DFT results

H-terminated Si(100)-(2×1) (one H per dimer atom), band of the scissor of CH2 bonded to C and Si (one mode per cell) at the reacting site after the step Si-H* + Si(nPr)Cl3 → Si-Si(nPr)Cl2* + HCl, computational cell 1.2 nm² in area
functional: DFT (PBEsol)
remark: not checked against measurements; the product may have lower forms; rough, from few k-points
total in-plane IR intensity per cell (both components added): 3.0 km/mol

amorphous SiO<sub>2</sub> surface with 4.1 OH groups per nm², band of the bend of OH bonded to Si (mixed with the motion of the slab's own bonds; Si-O stretch of OH bonded to Si; one mode per cell) at the reacting site after the step O-H* + SiH2I2 → O-SiH2I* + HI, computational cell 1.5 nm² in area
functional: r2SCAN+rVV10
remark: not checked against measurements; one small patch, and a learned potential made the glass; the product may have lower forms
I<sub>IR</sub> per cell (E ⊥ surface): 0.1 km/mol